DFT results

At the PBEsol+U level, tetragonal ordered SrZr0.5Ti0.5O3 in I4/m (remark: doubtful: it includes the strain energy of another functional's geometry) shows a relative total energy (P4/mmm phase taken as zero) of -40.81 meV/atom.

At the MACE-MPA-0 (machine-learned potential) level, cubic Lu2ZnS4 in Fd-3m (keeping the Lu2CdS4 lattice) shows a bulk modulus K of 47 GPa.

According to PBE+D3(BJ), 1T-titanium diselenide in P-3m1 (under biaxial strain of +1% in the (0001) plane) (remark: without LO-TO splitting) has a highest-frequency Γ mode without LO–TO splitting of 306 cm-1.

According to DFT-LDA, rhombohedral ordered KO3Br0.5Cl0.5 in R3m has a reciprocal of the direction-averaged inverse hole effective mass of 2.052 m_e.

According to r2SCAN meta-GGA, monoclinic ordered In0.5Al1.5O3 in Cm (under biaxial strain of +1.6% in the (010) plane) has a longest O–neighbour distance in the first coordination sphere of 2.190 angstrom and a strain along the (010) plane normal of -0.844 %.

According to DFT (PBEsol), monoclinic ZrTiN2O in Cm has a d_min(Zr–first shell) of 2.092 angstrom and a longest Zr–neighbour distance in the first coordination sphere of 2.477 angstrom.

According to MACE-MPA-0+D3(BJ) (machine-learned potential), rhombohedral La2PbTiO6 in R-3 has a bulk modulus K of 108 GPa.

At the DFT (PBE) level, monoclinic SiHfCN in Cm shows a formation enthalpy of -0.48 eV per atom.